When monoclinic Zn5AuNi6 (space group P2/m) is calculated with GGA-PBEsol (remark: without LO-TO splitting), the highest optical phonon frequency at Γ is 276 cm-1.

We ran GGA-PBEsol on a (11-20)-oriented rhombohedral Ga3In2PSb4 surface (space group R3m) (4.3 Å thick film) and found that its electron affinity (EA) is 3.8 eV.

When a neutral Sr vacancy in tetragonal RhMgSr2O6 (space group I4/m) (30-site supercell, all Δμ = 0 relative to the elemental phases) is calculated with GGA-PBEsol (remark: not the ground state; doubtful), the energy of formation is 8.6 eV.

We ran SCAN on Hf replacing Ta in tetragonal Al6VTa (space group P4/mmm) (1 of 4 replaced) (remark: doubtful: it includes the strain energy of another functional's geometry) and found that its ΔE_sub is -0.1 eV.

When Bi substituting for Te (site 3 of 8) in HfZr2PtTe8 (space group P3m1) (1 in 32) is calculated with r2SCAN+D3(BJ), the length of lattice vector a is 3.983 Å, the unit-cell parameter c is 25.61 Å, the mean dopant-site bond length (CN = 3) is 3.001 Å and the change in average atomic volume is -0.095 %.

We ran r²SCAN on tetragonal RuMnLaP2 (space group I-4m2) and found that its N(E) within ~0.2 eV of EF is 0.558 states/eV per atom.

When orthorhombic Pd4Co2Fe2As3P (space group Fmm2) is calculated with MACE-MPA-0 (machine-learned potential), the transverse elastic wave velocity in the polycrystal is 2.184 km s⁻¹ and the θD from the mean sound velocity is 307.3 K.

We ran HISS on tetragonal Ti2FeSi2 (space group P4/mbm) and found that its calculated band gap Eg is 0.0 eV.

We ran GGA-PBEsol on trigonal ThNa2F6 (space group P-31m) and found that its cell volume per atom is 16 Å³ per atom.

When a neutral O vacancy (next to 1 Ta) in trigonal Ta2Ba3NaO9 (space group P-3m1) (periodic cell with 45 atoms) is calculated with r²SCAN, the maximum host-atom displacement Δr_max is 0.563 Å.

When a (100)-oriented tetragonal Ni3PdCo3 surface (space group I4mm) (5.0 Å thick film) is calculated with r²SCAN, the vacuum work function is 4.6 eV.

We ran HISS on a (100) slab of MgBa2F6 (around 8 Å in thickness, indices relative to the ordered structure's axes, outermost F exchanged for Cl) and found that its calculated smallest direct gap is 6.995 eV.

When Ir replacing Co (next to 8 Si) in tetragonal Co3MoSi5 (space group I-4m2) (1 of 12 replaced) is calculated with r²SCAN, the length of lattice vector a is 3.813 Å, the unit-cell parameter c is 16.49 Å, the mean dopant-site bond length (CN = 8) is 2.441 Å and the change in average atomic volume is 1.662 %.

We ran r2SCAN+D4 on a (010)-oriented orthorhombic Ga2Ag5Ba surface (space group Immm) (11.3 Å thick film) and found that its surface energy per unit area is 1.0 J m-2.

When a neutral Ag-on-Se antisite defect in tetragonal Cu2AgSbSe4 (space group I-42m) (32-site supercell, all Δμ = 0 relative to the elemental phases) is calculated with SG4 (remark: doubtful: it includes the strain energy of another functional's geometry), the energy of formation is 1.2 eV.

When Co7Ga (space group Fm-3m) is calculated with GGA-PBEsol, the length of lattice vector a is 6.995 Å.

When N substituting for O (site 1 of 3) in ZnSiO3 (space group R3m) (8.33% N) is calculated with GW (G₀W₀@r2SCAN), the calculated widest gap in the density of states around EF is 2.674 eV and the calculated energy of the lowest unoccupied state relative to the highest occupied state is 2.674 eV.

When a (100)-oriented tetragonal MoNbN surface (space group P4/nmm) (9.2 Å thick film) is calculated with HISS, the vacuum work function is 3.7 eV.

When a (11-20)-oriented rhombohedral In3Se surface (space group R-3m) (9.8 Å thick film) is calculated with r²SCAN, the N(E) within ~0.2 eV of EF is 0.362 states/eV per atom.

We ran r2SCAN-L on a neutral Pt vacancy in trigonal Al2Cu2Pt (space group P3m1) (30-site supercell, all Δμ = 0 relative to the elemental phases) (remark: doubtful: it includes the strain energy of another functional's geometry) and found that its energy of formation is 2.8 eV.

When a (001)-oriented monoclinic ZnNi8Co2 surface (space group C2/m) (10.6 Å thick film) is calculated with GGA-PBEsol, the surface energy per unit area is 3.0 J m-2.

When TaNb2MoS8 (space group Cm) is calculated with r2SCAN+D3(BJ), the N(E) within ~0.4 eV of EF is 0.536 states/eV per atom.

We ran r²SCAN on the (100) surface of La4SSe5 (space group Immm) (4.3 Å film) and found that its electron affinity (EA) is 2.8 eV.

When Br replacing S in CuAu-ordered copper indium sulfide (1 of 16 replaced) is calculated with GGA-PBEsol, the calculated energy of the lowest unoccupied state relative to the highest occupied state is 0.000 eV.

We ran GGA-PBEsol on trigonal PbCs2F6 (space group P-3m1) and found that its elastic tensor component C33 is 28.35 GPa, its elastic tensor component C44 is 10.35 GPa, its polycrystalline Poisson's ratio ν (Hill average) is 0.299, its isotropic aggregate VP is 2.530 km s⁻¹, its transverse elastic wave velocity in the polycrystal is 1.355 km s⁻¹ and its θD from the mean sound velocity is 166.7 K.

When a neutral Ir-on-Te antisite defect in trigonal IrZr6Te2 (space group P31m) (27-site supercell, all Δμ = 0 relative to the elemental phases) is calculated with r2SCAN+rVV10 (remark: doubtful: it includes the strain energy of another functional's geometry), the energy of formation is 1.1 eV.

We ran HSE06 on Fe replacing Cu (site 1 of 3) in rhombohedral Cu4Ca3 (space group R-3) (1 of 16 replaced) (remark: doubtful: it includes the strain energy of another functional's geometry) and found that its ΔE_sub is 1.4 eV.

We ran SevenNet-l3i5+D3(BJ) (machine-learned potential) on a neutral interstitial He atom in trigonal RbGeO6I (space group P312) (27-site supercell, all Δμ = 0 relative to the elemental phases) and found that its energy of formation is 0.2 eV.

We ran optB88-vdW on a (11-20) slab of palladium(II) selenide (with a thickness of about 11 Å) and found that its vacuum work function is 5.4 eV.

When a (001) slab of Cu3NiPt2 (around 11 Å in thickness, indices relative to the ordered structure's axes, outermost Cu exchanged for Fe) is calculated with HSE06 (remark: doubtful), the vacuum work function is 4.7 eV.

When a (100)-oriented tetragonal sodium tetrathiotantalate surface (space group I-42m) (12.3 Å thick film) is calculated with HSE06, the calculated band gap Eg is 3.0 eV.

We ran vdW-DF-C09 on Re replacing Pt in A15 PtCr3 (dopant: Re, 25%) and found that its N(E) within ~0.4 eV of EF is 1.264 states/eV per atom.